Simulation summary

With r²SCAN, we obtain for Pd6AuIn5 (Immm) a hyperbolic spectral bandwidth Δ(ħω) of 0.00 eV and an average interband contribution to Im(ε) in the 800–2500 nm range of 8.6.
Calculations on Sr$_{2}$Pt$_{2}$ZnAl (No. 72) with r²SCAN yield an unscreened Drude ħω_p of 4.10 eV, a minimum unscreened ħω_p over polarizations of 1.75 eV, a lowest plasmon energy of 9.94 eV, a localized surface plasmon resonance quality factor −ε$_{1}$/ε$_{2}$ at 633 nm of 0.21, a solar energy absorption of an opaque layer of 40 % and a daylight transmittance of a 10 nm film of 30 %.
Calculations on the 119Sn Mössbauer spectrum of Ba2Zn3Sn5 (Ibam) with r²SCAN yield a mean IS (vs. CaSnO$_{3}$ or SnO$_{2}$) of 2.22 mm/s.
Calculations on LaAcCuS4 (P21/m) with r²SCAN yield a DOS at E$_{F}$ with SOC of 0.09 per eV per atom.
Calculations on MgAg2Ga4 (Imm2) with r²SCAN yield an average Bader charge of Mg of 1.55 e, an average Bader charge of Ag of -0.37 e and an average Bader charge of Ga of -0.20 e.
With r²SCAN, we obtain for Y$_{4}$RhIr$_{3}$ (No. 123) an Y 4d projected DOS at the Fermi level (states/eV per Y atom) of 0.14, a Rh 4d projected DOS at the Fermi level (states/eV per Rh atom) of 0.40 and an Ir 5d projected DOS at the Fermi level (states/eV per Ir atom) of 0.33.
With r²SCAN+rVV10, we obtain for Rb$_{2}$(C$_{6}$HO$_{4}$Cl$_{2}$)$_{2}$(C$_{6}$H$_{2}$O$_{4}$Cl$_{2}$)·6H$_{2}$O (No. 2) an occupation n_4p per Rb atom of 6.0, a band center ε_4p − E$_{VBM}$ of occupied Rb states of -9.36 eV, an occupation n_1s per H atom of 0.4, a band center ε_1s − E$_{VBM}$ of occupied H states of -8.01 eV, an occupation n_2p per C atom of 2.2 and a band center ε_2p − E$_{VBM}$ of occupied C states of -6.01 eV.
With r²SCAN, we obtain for Sc$_{3}$Cu$_{2}$Ag (No. 123) a bulk modulus of 93 GPa.